F1 Li2 N2 Ta1 (space group Pmmn)
functional: DFT-r2SCAN
VB1–VB2 splitting: 0.48 eV

Ba2 S4 Sn1 Sr1 (space group Imma)
functional: r²SCAN+rVV10
VB1–VB2 splitting: 0.02 eV

Ag1 Ga1 Sn1 Te4 (space group I-4)
functional: r²SCAN+rVV10
VB1–VB2 splitting: 0.00 eV

C44H32 (space group P-1)
functional: r²SCAN+rVV10
VB1–VB2 splitting: 0.54 eV

Hf2 N2 O1 (space group P1)
functional: DFT-r2SCAN
VB1–VB2 splitting: 0.21 eV

K1 Pb1 Rb1 S2 (space group C2/m)
functional: r²SCAN+rVV10
VB1–VB2 splitting: 0.25 eV

C<sub>7</sub>H<sub>4</sub>CdN<sub>4</sub>O<sub>3</sub> (space group P2<sub>1</sub>/c)
functional: r²SCAN+rVV10
VB1–VB2 splitting: 0.00 eV

Al1 O4 Sb1 (space group I4<sub>1</sub>md)
functional: DFT-r2SCAN
VB1–VB2 splitting: 0.61 eV

Hf2ZrNi4Bi2Sb2 (space group I-42m)
functional: DFT-r2SCAN
VB1–VB2 splitting: 0.33 eV

Au1 Li5 O4 (space group C2/m)
functional: DFT-r2SCAN
VB1–VB2 splitting: 0.25 eV

Cd1 Cs4 P2 (space group R-3m)
functional: r²SCAN+rVV10
VB1–VB2 splitting: 0.23 eV

AgIn2SbTe2 (space group I-4m2)
functional: r²SCAN+rVV10
VB1–VB2 splitting: 0.00 eV

N2 P2 Th3 (space group R-3m)
functional: DFT-r2SCAN
VB1–VB2 splitting: 0.10 eV

ordered Ba<sub>0.5</sub>Ca<sub>0.5</sub>ScF<sub>5</sub> (space group I4/mmm)
functional: DFT-r2SCAN
VB1–VB2 splitting: 0.00 eV

Ra(BF4)Cl (space group Pmn21)
functional: DFT-r2SCAN
VB1–VB2 splitting: 0.00 eV

RbOH·3H<sub>2</sub>O (space group P2<sub>1</sub>/c)
functional: r²SCAN+rVV10
VB1–VB2 splitting: 0.00 eV